Relaxed structures from a DFT study of CH3CH2CH2C adsorbed on Al/Ru-terminated RuAl(110)

They can include metastable forms and reference structures, such as a clean host or a free molecule. Learned potentials proposed many of the starting structures, and made any amorphous part.

A slab (Al32C4H7Ru32), relaxed in rev-vdW-DF2 with the first 32 atoms held:
75
Lattice="10.3674 0 0 -3.4558 9.7744 0 0 0 25" pbc="T T F"
Ru 0.864 1.222 6
Al 3.456 1.222 6
Ru 6.048 1.222 6
Al 8.639 1.222 6
Al 0 3.665 6
Ru 2.592 3.665 6
Al 5.184 3.665 6
Ru 7.776 3.665 6
Ru -0.864 6.109 6
Al 1.728 6.109 6
Ru 4.32 6.109 6
Al 6.912 6.109 6
Al -1.728 8.553 6
Ru 0.864 8.553 6
Al 3.456 8.553 6
Ru 6.048 8.553 6
Al 0 0 8.116
Ru 2.592 0 8.116
Al 5.184 0 8.116
Ru 7.776 0 8.116
Ru -0.864 2.444 8.116
Al 1.728 2.444 8.116
Ru 4.32 2.444 8.116
Al 6.912 2.444 8.116
Al -1.728 4.887 8.116
Ru 0.864 4.887 8.116
Al 3.456 4.887 8.116
Ru 6.048 4.887 8.116
Ru -2.592 7.331 8.116
Al 0 7.331 8.116
Ru 2.592 7.331 8.116
Al 5.184 7.331 8.116
Ru 0.858 1.227 10.206
Al 3.438 1.197 10.162
Ru 6.043 1.231 10.225
Al 8.643 1.219 10.21
Al 0.001 3.668 10.221
Ru 2.602 3.663 10.223
Al 5.184 3.666 10.222
Ru 7.766 3.667 10.226
Ru -0.859 6.106 10.206
Al 1.724 6.112 10.211
Ru 4.324 6.1 10.224
Al 6.928 6.133 10.17
Ru 0.869 8.548 10.205
Al -1.728 8.554 10.234
Al 3.456 8.552 10.222
Ru 6.042 8.556 10.206
Ru 7.805 0.005 12.312
Ru 2.638 0.068 12.305
Al 6.944 2.421 12.323
Ru 9.508 2.42 12.308
Al 1.699 2.476 12.349
Al -1.696 4.865 12.345
Ru 0.862 4.917 12.313
Al 3.423 4.907 12.324
Ru 2.569 7.32 12.312
Al 5.151 7.345 12.347
Ru 7.736 7.276 12.306
Al -0.043 7.367 12.342
Al -3.409 9.746 12.341
Al 1.766 9.748 12.341
Ru 4.313 2.426 12.378
Ru 6.056 4.89 12.385
C 5.168 3.664 13.598
H 7.016 1.608 14.933
C 5.11 3.77 15.102
H 4.141 4.251 15.337
H 4.522 1.707 15.395
H 5.893 4.464 15.46
C 6.623 1.868 15.932
C 5.208 2.434 15.865
H 7.321 2.593 16.38
H 6.652 0.948 16.534
H 4.836 2.606 16.888

A slab (Al32C4H7Ru32), relaxed in rev-vdW-DF2 with the first 32 atoms held:
75
Lattice="10.3674 0 0 -3.4558 9.7744 0 0 0 25" pbc="T T F"
Ru 0.864 1.222 6
Al 3.456 1.222 6
Ru 6.048 1.222 6
Al 8.639 1.222 6
Al 0 3.665 6
Ru 2.592 3.665 6
Al 5.184 3.665 6
Ru 7.776 3.665 6
Ru -0.864 6.109 6
Al 1.728 6.109 6
Ru 4.32 6.109 6
Al 6.912 6.109 6
Al -1.728 8.553 6
Ru 0.864 8.553 6
Al 3.456 8.553 6
Ru 6.048 8.553 6
Al 0 0 8.116
Ru 2.592 0 8.116
Al 5.184 0 8.116
Ru 7.776 0 8.116
Ru -0.864 2.444 8.116
Al 1.728 2.444 8.116
Ru 4.32 2.444 8.116
Al 6.912 2.444 8.116
Al -1.728 4.887 8.116
Ru 0.864 4.887 8.116
Al 3.456 4.887 8.116
Ru 6.048 4.887 8.116
Ru -2.592 7.331 8.116
Al 0 7.331 8.116
Ru 2.592 7.331 8.116
Al 5.184 7.331 8.116
Ru 0.853 1.223 10.226
Al 3.456 1.223 10.222
Ru 6.058 1.22 10.226
Al 8.64 1.222 10.22
Al 0.017 3.69 10.169
Ru 2.597 3.662 10.205
Al 5.18 3.667 10.211
Ru 7.78 3.656 10.226
Ru -0.869 6.113 10.206
Al 1.728 6.11 10.234
Ru 4.326 6.104 10.204
Al 6.912 6.108 10.221
Al 3.438 8.527 10.161
Al -1.724 8.55 10.211
Ru 0.858 8.558 10.207
Ru 6.043 8.562 10.226
Al 1.759 2.42 12.345
Ru 4.317 2.472 12.312
Al 6.877 2.464 12.332
Ru 0.826 4.833 12.306
Al 3.415 4.922 12.34
Ru 6.025 4.878 12.312
Al 8.607 4.906 12.346
Ru -2.563 7.336 12.311
Al 0.047 7.303 12.342
Al 5.224 7.305 12.341
Ru 2.64 7.398 12.305
Al -3.424 9.749 12.33
Ru -0.864 9.751 12.312
Al 5.149 0.031 12.35
Ru -0.858 2.451 12.379
Ru 4.306 9.756 12.373
C 8.621 1.222 13.584
C 8.655 1.274 15.089
H 7.66 1.615 15.434
H 9.38 2.041 15.421
H 4.786 8.955 15.426
H 6.507 9.346 15.364
C 5.533 9.701 15.748
C 9.032 0.028 17.269
H 9.79 0.755 17.598
H 8.06 0.352 17.673
H 5.822 8.832 17.722

A slab (Al32C4H7Ru32), relaxed in rev-vdW-DF2 with the first 32 atoms held:
75
Lattice="10.3674 0 0 -3.4558 9.7744 0 0 0 25" pbc="T T F"
Ru 0.864 1.222 6
Al 3.456 1.222 6
Ru 6.048 1.222 6
Al 8.639 1.222 6
Al 0 3.665 6
Ru 2.592 3.665 6
Al 5.184 3.665 6
Ru 7.776 3.665 6
Ru -0.864 6.109 6
Al 1.728 6.109 6
Ru 4.32 6.109 6
Al 6.912 6.109 6
Al -1.728 8.553 6
Ru 0.864 8.553 6
Al 3.456 8.553 6
Ru 6.048 8.553 6
Al 0 0 8.116
Ru 2.592 0 8.116
Al 5.184 0 8.116
Ru 7.776 0 8.116
Ru -0.864 2.444 8.116
Al 1.728 2.444 8.116
Ru 4.32 2.444 8.116
Al 6.912 2.444 8.116
Al -1.728 4.887 8.116
Ru 0.864 4.887 8.116
Al 3.456 4.887 8.116
Ru 6.048 4.887 8.116
Ru -2.592 7.331 8.116
Al 0 7.331 8.116
Ru 2.592 7.331 8.116
Al 5.184 7.331 8.116
Ru 0.858 1.233 10.225
Al 3.459 1.219 10.21
Ru 6.042 1.226 10.204
Al 8.621 1.196 10.165
Al 0.004 3.67 10.224
Ru 2.583 3.667 10.226
Al 5.186 3.666 10.222
Ru 7.79 3.664 10.228
Ru -0.86 6.099 10.226
Al 1.743 6.13 10.166
Ru 4.325 6.105 10.204
Al 6.907 6.111 10.211
Ru 6.054 8.549 10.205
Al -1.727 8.555 10.222
Ru 0.86 8.557 10.201
Al 3.457 8.553 10.235
Ru 2.618 0.011 12.313
Ru 7.818 0.06 12.305
Al 1.762 2.422 12.33
Ru 4.322 2.414 12.311
Al 6.876 2.47 12.345
Al 3.495 4.855 12.339
Ru 6.049 4.914 12.314
Al 8.608 4.914 12.335
Ru 2.548 7.268 12.299
Ru 7.747 7.324 12.312
Al -0.044 7.361 12.327
Al 5.139 7.36 12.34
Al 1.772 9.741 12.338
Al -3.417 9.753 12.346
Ru 9.493 2.43 12.371
Ru 0.875 4.902 12.404
C 0.014 3.638 13.592
H 1.267 5.974 14.778
C -0.049 3.512 15.097
H -0.851 2.8 15.36
H 0.899 3.046 15.43
H -1.132 5.361 15.414
C -0.259 4.839 15.846
C 0.965 5.744 15.821
H 1.828 5.264 16.31
H 0.77 6.705 16.32
H -0.526 4.598 16.888

A slab (Al32C4H7Ru32), relaxed in rev-vdW-DF2 with the first 32 atoms held:
75
Lattice="10.3674 0 0 -3.4558 9.7744 0 0 0 25" pbc="T T F"
Ru 0.864 1.222 6
Al 3.456 1.222 6
Ru 6.048 1.222 6
Al 8.639 1.222 6
Al 0 3.665 6
Ru 2.592 3.665 6
Al 5.184 3.665 6
Ru 7.776 3.665 6
Ru -0.864 6.109 6
Al 1.728 6.109 6
Ru 4.32 6.109 6
Al 6.912 6.109 6
Al -1.728 8.553 6
Ru 0.864 8.553 6
Al 3.456 8.553 6
Ru 6.048 8.553 6
Al 0 0 8.116
Ru 2.592 0 8.116
Al 5.184 0 8.116
Ru 7.776 0 8.116
Ru -0.864 2.444 8.116
Al 1.728 2.444 8.116
Ru 4.32 2.444 8.116
Al 6.912 2.444 8.116
Al -1.728 4.887 8.116
Ru 0.864 4.887 8.116
Al 3.456 4.887 8.116
Ru 6.048 4.887 8.116
Ru -2.592 7.331 8.116
Al 0 7.331 8.116
Ru 2.592 7.331 8.116
Al 5.184 7.331 8.116
Ru 0.869 1.213 10.226
Al 3.474 1.247 10.161
Ru 6.054 1.218 10.204
Al 8.636 1.224 10.211
Al -0.001 3.665 10.222
Ru 2.585 3.669 10.207
Al 5.183 3.665 10.234
Ru 7.78 3.661 10.205
Ru -0.868 6.119 10.226
Al 1.732 6.106 10.211
Ru 4.314 6.113 10.206
Al 6.895 6.085 10.169
Al -1.728 8.552 10.22
Ru 0.854 8.553 10.226
Al 3.457 8.553 10.221
Ru 6.058 8.551 10.226
Ru 7.777 0.024 12.312
Al 10.337 0.025 12.332
Ru 4.272 2.376 12.305
Ru 9.475 2.437 12.312
Al 6.865 2.471 12.34
Al -1.695 4.865 12.344
Ru 0.887 4.895 12.312
Al 3.497 4.852 12.342
Ru 6.087 4.941 12.306
Al 0.035 7.309 12.331
Ru 2.597 7.302 12.311
Al 5.155 7.355 12.346
Al 1.766 9.746 12.341
Ru 2.604 0.018 12.373
Al 1.687 2.466 12.35
Ru 7.77 7.322 12.379
C -1.733 8.568 13.584
C -1.771 8.52 15.089
H -2.21 7.561 15.423
H 0.297 7.949 15.377
H -2.463 9.314 15.429
H 0.013 9.691 15.423
C -0.399 8.721 15.752
C -0.484 8.657 17.273
H -0.873 7.683 17.609
H 0.506 8.798 17.73
H -1.152 9.438 17.667

A slab (Al32C4H7Ru32), relaxed in rev-vdW-DF2 with the first 32 atoms held:
75
Lattice="10.3674 0 0 -3.4558 9.7744 0 0 0 25" pbc="T T F"
Ru 0.864 1.222 6
Al 3.456 1.222 6
Ru 6.048 1.222 6
Al 8.639 1.222 6
Al 0 3.665 6
Ru 2.592 3.665 6
Al 5.184 3.665 6
Ru 7.776 3.665 6
Ru -0.864 6.109 6
Al 1.728 6.109 6
Ru 4.32 6.109 6
Al 6.912 6.109 6
Al -1.728 8.553 6
Ru 0.864 8.553 6
Al 3.456 8.553 6
Ru 6.048 8.553 6
Al 0 0 8.116
Ru 2.592 0 8.116
Al 5.184 0 8.116
Ru 7.776 0 8.116
Ru -0.864 2.444 8.116
Al 1.728 2.444 8.116
Ru 4.32 2.444 8.116
Al 6.912 2.444 8.116
Al -1.728 4.887 8.116
Ru 0.864 4.887 8.116
Al 3.456 4.887 8.116
Ru 6.048 4.887 8.116
Ru -2.592 7.331 8.116
Al 0 7.331 8.116
Ru 2.592 7.331 8.116
Al 5.184 7.331 8.116
Ru 0.859 1.23 10.225
Al 3.459 1.219 10.211
Ru 6.042 1.226 10.204
Al 8.621 1.196 10.161
Al 0 3.665 10.22
Ru 2.582 3.666 10.226
Al 5.183 3.665 10.221
Ru 7.786 3.664 10.226
Ru -0.859 6.099 10.226
Al 1.745 6.133 10.169
Ru 4.325 6.105 10.206
Al 6.908 6.112 10.211
Ru 6.055 8.549 10.207
Al -1.727 8.553 10.222
Ru 0.859 8.556 10.205
Al 3.457 8.553 10.234
Ru 2.621 0.006 12.312
Ru 7.824 0.067 12.305
Al 1.759 2.417 12.331
Ru 4.319 2.419 12.312
Al 6.874 2.472 12.341
Al 3.485 4.862 12.346
Ru 6.043 4.915 12.311
Al 8.605 4.908 12.331
Ru 2.553 7.276 12.306
Ru 7.753 7.322 12.312
Al -0.032 7.352 12.345
Al 5.143 7.365 12.342
Al 1.775 9.747 12.34
Al -3.414 9.752 12.35
Ru 9.492 2.424 12.373
Ru 0.87 4.895 12.379
C 0.008 3.647 13.584
C 0.048 3.69 15.089
H 8.624 2.529 15.419
H 0.736 2.891 15.426
H 8.351 4.273 15.381
H 0.493 4.645 15.425
C 9.043 3.494 15.752
C -1.238 3.552 17.274
H -0.842 4.521 17.613
H -0.576 2.764 17.663
H 8.139 3.416 17.73
